Calculated properties

## ZnMg2Sb2 [No. 72], 300 K
DFT-r2SCAN results
remark: metallic, and in good metals electrons carry most of the heat; the lattice part leaves out scattering by electrons, so may be too high
phonon thermal conductivity along the a axis: 1.5 W/(m K)
lattice thermal conductivity κ_l in the b direction: 1.0 W/(m K)
lattice thermal conductivity along [001]: 1.4 W/(m K)

## SrPdIrO6 [P-31c], at 600 K
DFT-r2SCAN results
phononic part of the thermal conductivity: 3.1 W/(m K)
isotopically pure κ_ph: 3.1 W/(m K)
lattice contribution to the thermal conductivity with 100 nm grains: 2.6 W/(m K)
phonon thermal diffusivity D_ph: 1.1 mm²/s
isochoric volumetric heat capacity: 2.74 MJ/(m³ K)
heat-capacity-weighted anharmonic linewidth (% of frequency): 2.2

## Sr3Si2B6O16 [No. 2], 300 K
DFT-r2SCAN results
phononic part of the thermal conductivity: 4.8 W/(m K)
isotopically pure κ_ph: 4.8 W/(m K)
lattice contribution to the thermal conductivity with 100 nm grains: 3.5 W/(m K)
phonon thermal diffusivity D_ph: 2.1 mm²/s
isochoric volumetric heat capacity: 2.26 MJ/(m³ K)
heat-capacity-weighted anharmonic linewidth (% of frequency): 1.3

## Sn3Ba2S8 [No. 12], 300 K
r2SCAN+rVV10 results
phonon thermal conductivity along the a axis: 2.1 W/(m K)
lattice thermal conductivity κ_l in the b direction: 1.9 W/(m K)
lattice thermal conductivity along [001]: 2.9 W/(m K)

## BiZnSr2P [No. 11], 600 K
r2SCAN+rVV10 results
phonon thermal conductivity along the a axis: 0.66 W/(m K)
lattice thermal conductivity κ_l in the b direction: 1.4 W/(m K)
lattice thermal conductivity along [001]: 0.58 W/(m K)

## La2SiO4Se [Pbcm], at 300 K
DFT-r2SCAN results
phononic part of the thermal conductivity: 2.2 W/(m K)
isotopically pure κ_ph: 2.2 W/(m K)
lattice contribution to the thermal conductivity with 100 nm grains: 1.7 W/(m K)
phonon thermal diffusivity D_ph: 1.1 mm²/s
isochoric volumetric heat capacity: 1.96 MJ/(m³ K)
heat-capacity-weighted anharmonic linewidth (% of frequency): 1.9

## U2FeS5 [No. 15], 300 K
DFT-r2SCAN results
phononic part of the thermal conductivity: 2.3 W/(m K)
isotopically pure κ_ph: 2.3 W/(m K)
lattice contribution to the thermal conductivity with 100 nm grains: 1.6 W/(m K)
phonon thermal diffusivity D_ph: 1.2 mm²/s
isochoric volumetric heat capacity: 1.88 MJ/(m³ K)
heat-capacity-weighted anharmonic linewidth (% of frequency): 2.6

## ZnMgTe2 [No. 156], 300 K
r2SCAN+rVV10 results
phonon thermal conductivity along the a axis: 9.2 W/(m K)
lattice thermal conductivity κ_l in the b direction: 9.2 W/(m K)
lattice thermal conductivity along [001]: 8.7 W/(m K)

## Sn4CaTe5 [No. 71], 300 K
r2SCAN+rVV10 results
phonon thermal conductivity along the a axis: 1.1 W/(m K)
lattice thermal conductivity κ_l in the b direction: 1.8 W/(m K)
lattice thermal conductivity along [001]: 0.88 W/(m K)

## AlBa3Sb3 [No. 64], 600 K
r2SCAN+rVV10 results
phonon thermal conductivity along the a axis: 0.61 W/(m K)
lattice thermal conductivity κ_l in the b direction: 0.65 W/(m K)
lattice thermal conductivity along [001]: 0.68 W/(m K)

## V3MnO8 [No. 8], 600 K
r2SCAN+U results
phononic part of the thermal conductivity: 2.6 W/(m K)
isotopically pure κ_ph: 2.6 W/(m K)
lattice contribution to the thermal conductivity with 100 nm grains: 2.2 W/(m K)
phonon thermal diffusivity D_ph: 0.79 mm²/s
isochoric volumetric heat capacity: 3.30 MJ/(m³ K)
heat-capacity-weighted anharmonic linewidth (% of frequency): 7.4

## CrVO4-type titanium(III) phosphate, 300 K
r2SCAN+U results
phonon thermal conductivity along the a axis: 22 W/(m K)
lattice thermal conductivity κ_l in the b direction: 16 W/(m K)
lattice thermal conductivity along [001]: 16 W/(m K)

## LaTaN3 [Cm], at 600 K
DFT-r2SCAN results
phononic part of the thermal conductivity: 3.7 W/(m K)
isotopically pure κ_ph: 3.7 W/(m K)
lattice contribution to the thermal conductivity with 100 nm grains: 2.9 W/(m K)
phonon thermal diffusivity D_ph: 1.3 mm²/s
isochoric volumetric heat capacity: 2.80 MJ/(m³ K)
heat-capacity-weighted anharmonic linewidth (% of frequency): 3.2

## CoMg3O4 [No. 65], 300 K
r2SCAN+U results
phononic part of the thermal conductivity: 28 W/(m K)
isotopically pure κ_ph: 30 W/(m K)
lattice contribution to the thermal conductivity with 100 nm grains: 15 W/(m K)
phonon thermal diffusivity D_ph: 8.4 mm²/s
isochoric volumetric heat capacity: 3.36 MJ/(m³ K)
heat-capacity-weighted anharmonic linewidth (% of frequency): 1.0

## CrAl2InS6 [No. 15], 300 K
DFT-r2SCAN results
phononic part of the thermal conductivity: 4.4 W/(m K)
isotopically pure κ_ph: 4.4 W/(m K)
lattice contribution to the thermal conductivity with 100 nm grains: 2.3 W/(m K)
phonon thermal diffusivity D_ph: 2.5 mm²/s
isochoric volumetric heat capacity: 1.78 MJ/(m³ K)
heat-capacity-weighted anharmonic linewidth (% of frequency): 1.6

## V3Zn2O8 [No. 1], 600 K
r2SCAN+U results
phonon thermal conductivity along the a axis: 4.3 W/(m K)
lattice thermal conductivity κ_l in the b direction: 3.7 W/(m K)
lattice thermal conductivity along [001]: 4.5 W/(m K)

## YPSe3S [No. 2], 300 K
r2SCAN+rVV10 results
phononic part of the thermal conductivity: 0.95 W/(m K)
isotopically pure κ_ph: 0.96 W/(m K)
lattice contribution to the thermal conductivity with 100 nm grains: 0.76 W/(m K)
phonon thermal diffusivity D_ph: 0.66 mm²/s
isochoric volumetric heat capacity: 1.44 MJ/(m³ K)
heat-capacity-weighted anharmonic linewidth (% of frequency): 3.7

## Zn2MgF6 [No. 162], 600 K
DFT-r2SCAN results
phononic part of the thermal conductivity: 3.1 W/(m K)
isotopically pure κ_ph: 3.1 W/(m K)
lattice contribution to the thermal conductivity with 100 nm grains: 2.7 W/(m K)
phonon thermal diffusivity D_ph: 0.86 mm²/s
isochoric volumetric heat capacity: 3.58 MJ/(m³ K)
heat-capacity-weighted anharmonic linewidth (% of frequency): 6.4

## SrNa2P4O12 [No. 125], 600 K
DFT-r2SCAN results
phononic part of the thermal conductivity: 1.3 W/(m K)
isotopically pure κ_ph: 1.3 W/(m K)
lattice contribution to the thermal conductivity with 100 nm grains: 1.2 W/(m K)
phonon thermal diffusivity D_ph: 0.46 mm²/s
isochoric volumetric heat capacity: 2.79 MJ/(m³ K)
heat-capacity-weighted anharmonic linewidth (% of frequency): 7.0

## Ba2YbB2O6Cl [No. 11], 600 K
DFT-r2SCAN results
phonon thermal conductivity along the a axis: 1.1 W/(m K)
lattice thermal conductivity κ_l in the b direction: 1.1 W/(m K)
lattice thermal conductivity along [001]: 0.79 W/(m K)

## SrGe7P12 [No. 148], 300 K
DFT-r2SCAN results
phonon thermal conductivity along the a axis: 1.0 W/(m K)
lattice thermal conductivity κ_l in the b direction: 1.0 W/(m K)
lattice thermal conductivity along [001]: 0.71 W/(m K)

## GaCa2SbO6 [No. 14], 300 K
DFT-r2SCAN results
phononic part of the thermal conductivity: 6.7 W/(m K)
isotopically pure κ_ph: 6.7 W/(m K)
lattice contribution to the thermal conductivity with 100 nm grains: 4.8 W/(m K)
phonon thermal diffusivity D_ph: 2.4 mm²/s
isochoric volumetric heat capacity: 2.82 MJ/(m³ K)
heat-capacity-weighted anharmonic linewidth (% of frequency): 1.9

## TiLa2CaO6 [No. 14], 300 K
DFT-r2SCAN results
phonon thermal conductivity along the a axis: 3.1 W/(m K)
lattice thermal conductivity κ_l in the b direction: 2.6 W/(m K)
lattice thermal conductivity along [001]: 3.1 W/(m K)

## Bi3Se4Br [No. 12], 300 K
r2SCAN+rVV10 results
phonon thermal conductivity along the a axis: 0.54 W/(m K)
lattice thermal conductivity κ_l in the b direction: 1.4 W/(m K)
lattice thermal conductivity along [001]: 0.65 W/(m K)

## Mg2SnSiAs4 [I-4], at 600 K
r2SCAN+rVV10 results
phononic part of the thermal conductivity: 6.0 W/(m K)
isotopically pure κ_ph: 6.0 W/(m K)
lattice contribution to the thermal conductivity with 100 nm grains: 3.0 W/(m K)
phonon thermal diffusivity D_ph: 3.7 mm²/s
isochoric volumetric heat capacity: 1.60 MJ/(m³ K)
heat-capacity-weighted anharmonic linewidth (% of frequency): 1.7

## olivine-type beryllium aluminate, 600 K
DFT-r2SCAN results
phonon thermal conductivity along the a axis: 9.0 W/(m K)
lattice thermal conductivity κ_l in the b direction: 14 W/(m K)
lattice thermal conductivity along [001]: 15 W/(m K)

## WMoTe3Se [P-6m2], at 600 K
r2SCAN+rVV10 results
phononic part of the thermal conductivity: 10 W/(m K)
isotopically pure κ_ph: 10 W/(m K)
lattice contribution to the thermal conductivity with 100 nm grains: 6.2 W/(m K)
phonon thermal diffusivity D_ph: 6.1 mm²/s
isochoric volumetric heat capacity: 1.68 MJ/(m³ K)
heat-capacity-weighted anharmonic linewidth (% of frequency): 0.75

## Fe2SeS [No. 99], 600 K
r2SCAN+rVV10 results
phonon thermal conductivity along the a axis: 3.4 W/(m K)
lattice thermal conductivity κ_l in the b direction: 3.4 W/(m K)
lattice thermal conductivity along [001]: 0.68 W/(m K)

## Sr2BaSb2 [No. 164], 300 K
r2SCAN+rVV10 results
phononic part of the thermal conductivity: 1.8 W/(m K)
isotopically pure κ_ph: 1.8 W/(m K)
lattice contribution to the thermal conductivity with 100 nm grains: 1.4 W/(m K)
phonon thermal diffusivity D_ph: 1.9 mm²/s
isochoric volumetric heat capacity: 0.97 MJ/(m³ K)
heat-capacity-weighted anharmonic linewidth (% of frequency): 2.2

## Al2BiS4 [No. 126], 300 K
DFT-r2SCAN results
phononic part of the thermal conductivity: 5.4 W/(m K)
isotopically pure κ_ph: 5.5 W/(m K)
lattice contribution to the thermal conductivity with 100 nm grains: 3.1 W/(m K)
phonon thermal diffusivity D_ph: 3.7 mm²/s
isochoric volumetric heat capacity: 1.45 MJ/(m³ K)
heat-capacity-weighted anharmonic linewidth (% of frequency): 1.5

## 2H-AuAlO2 [P63/mmc], at 300 K
DFT-r2SCAN results
phonon thermal conductivity along the a axis: 39 W/(m K)
lattice thermal conductivity κ_l in the b direction: 39 W/(m K)
lattice thermal conductivity along [001]: 36 W/(m K)

## lanthana [No. 167], 600 K
DFT-r2SCAN results
phononic part of the thermal conductivity: 2.8 W/(m K)
isotopically pure κ_ph: 2.8 W/(m K)
lattice contribution to the thermal conductivity with 100 nm grains: 2.2 W/(m K)
phonon thermal diffusivity D_ph: 1.2 mm²/s
isochoric volumetric heat capacity: 2.27 MJ/(m³ K)
heat-capacity-weighted anharmonic linewidth (% of frequency): 7.1